With r2SCAN meta-GGA, we obtain for Ga3La3RhSi2 [P-62m, No. 189] an ε2^inter(0.5 eV) of 11, an ε2^inter(0.75 eV) of 19, an ε2^inter(1 eV) of 21, an ε2^inter(1.25 eV) of 26, an ε2^inter(1.5 eV) of 28 and an ε2^inter(2 eV) of 31. With r2SCAN meta-GGA, we obtain for Mg2Zn11 [Pm-3, No. 200] an ε2^inter(3 eV) of 15 and an ε2^inter(5 eV) of 2.1.